Computed values

Crystal	Space group	Case	Method	Remark	Result
W3ReS8	P-6m2, no. 187	external pressure of 1.5 GPa	GFN1-xTB (tight binding)	doubtful: it relaxed to a cell whose proportions differ from the given one's by over 8%	density of states within about 0.4 eV of the Fermi level 0.200 states/eV per atom
CoTi2O4	Fd-3m, no. 227	in the CoCr2O4 lattice	DFT (PBEsol)	-	density of states within about 0.4 eV of the Fermi level 0.672 states/eV per atom; spin polarisation near the Fermi level -53.05 %; largest spin moment on one atom 2.040 μB
Pd4Ni4Ge3Si5	Pm, no. 6	in the Co4Ni4Ge3Si5 lattice	DFT (PBEsol)	-	density of states within about 0.4 eV of the Fermi level 0.267 states/eV per atom
Sn2SSe3	P-6m2, no. 187	-	PBE+D3(BJ)	doubtful: it relaxed to a cell whose proportions differ from the given one's by over 8%	density of states within about 0.4 eV of the Fermi level 0.436 states/eV per atom
TiMoN2	P-6	-1% uniaxial strain along [1-100]	DFT (PBEsol)	-	density of states within about 0.4 eV of the Fermi level 0.183 states/eV per atom; energy relative to the unstrained cell 1.383 meV/atom; uniaxial stress, positive in tension -4.139 GPa
Mn3Co3S8	R-3m	+2.4% biaxial strain in the (0001) plane, other dimensions held	BLYP	-	density of states within about 0.4 eV of the Fermi level 0.609 states/eV per atom; spin polarisation near the Fermi level 24.81 %; largest spin moment on one atom 3.002 μB
CsMo2N6	Fd-3m	at 7.5 GPa	DFT (PBEsol)	-	density of states within about 0.4 eV of the Fermi level 0.928 states/eV per atom
Nb4C3Si MAX phase	-	-	DFT (PBEsol)	-	density of states within about 0.4 eV of the Fermi level 0.409 states/eV per atom
alpha-pentatantalum trisilicide	-	(001) biaxial strain, ε = +2.4%	rSCAN	-	density of states within about 0.4 eV of the Fermi level 0.352 states/eV per atom; energy relative to the unstrained cell 24.04 meV/atom; mean in-plane stress, positive in tension 9.778 GPa
TiVW2N2	C2221	-1% biaxial strain in the (001) plane	DFT (r2SCAN)	-	density of states within about 0.4 eV of the Fermi level 0.398 states/eV per atom; energy relative to the unstrained cell 4.342 meV/atom; mean in-plane stress, positive in tension -5.922 GPa
KIr4O8	I4/m, no. 87	[001] axis strained by +2%, remaining dimensions unchanged	DFT (PBE)	doubtful: the average over energy may be far from the value at the Fermi level itself, and can even change the other way	density of states within about 0.4 eV of the Fermi level 0.549 states/eV per atom
antimony (Sb)	P4/mmm, no. 123	-	DFT (PBEsol)	-	density of states within about 0.4 eV of the Fermi level 0.513 states/eV per atom; energy relative to the I41/amd structure -64.75 meV/atom